Calculated properties

Within r²SCAN, the (001) surface of cubic SrSi2 (d_slab = 6.6 Å) is found to have a work function of 3.40 eV.
In experiments on TiO2 (phase not stated), the ionisation energy is 7.3 eV. Within GGA-PBE, the (010) surface of brookite TiO2 (d_slab = 4.6 Å) is found to have an ionization potential of 8.08 eV.
Ga8Te2SeS5 in No. 156 was studied in PBE+D3(BJ), where its volume equals 23.9 Å³/atom.
The (010) surface of SnGeO4 in No. 65 (d_slab = 10.0 Å) was studied in rigid-ion Morse (force field), where its surface energy equals 1.95 J/m2.